* trigonal selenium, -2.25% axial strain in the [11-20] direction: r2SCAN+rVV10 (remark: doubtful: it relaxed to a cell whose proportions differ from the given one's by over 8%) lowest optical phonon at the zone centre (negative if imaginary) 110.7 cm⁻¹
* rock-salt InAs [Fm-3m], +1.6% biaxial strain in the (111) plane: r²SCAN lowest optical phonon at the zone centre (negative if imaginary) 103.8 cm⁻¹
* VNbTiN3 [Imm2]: SevenNet-l3i5 (machine-learned potential) lowest optical phonon at the zone centre (negative if imaginary) 124.5 cm⁻¹
* HgCdSe2 [P-4m2], (001) biaxial strain, ε = -0.5%: GGA-PBEsol lowest optical phonon at the zone centre (negative if imaginary) 25.24 cm⁻¹
* NbTaP2 [P3m1]: MACE-MPA-0 (machine-learned potential) lowest optical phonon at the zone centre (negative if imaginary) 40.66 cm⁻¹
* SnSi7 [Amm2], (001) biaxial strain, ε = +1%: GGA-PBEsol (remark: doubtful: differences from other cells or methods may come from unequal k-meshes, smearings or other settings) lowest optical phonon at the zone centre (negative if imaginary) 53.82 cm⁻¹
* WMo [Cmmm]: MACE-MPA-0 (machine-learned potential) lowest optical phonon at the zone centre (negative if imaginary) 155.8 cm⁻¹
* AsSbSe3 [R3m]: PET-OMAD-S+D3(BJ) (machine-learned potential) lowest optical phonon at the zone centre (negative if imaginary) 61.36 cm⁻¹
* In2GaP3 [Imm2]: GGA-PBEsol lowest optical phonon at the zone centre (negative if imaginary) 66.12 cm⁻¹
* Ge3Si [P-6m2], +2% axial strain in the [0001] direction: GGA-PBEsol lowest optical phonon at the zone centre (negative if imaginary) 50.85 cm⁻¹
* TaRuCoIn [P4mm]: PET-OMat-S (machine-learned potential) lowest optical phonon at the zone centre (negative if imaginary) 104.8 cm⁻¹
* GeSi4C5 [R3m]: GFN1-xTB (tight binding) lowest optical phonon at the zone centre (negative if imaginary) 118.7 cm⁻¹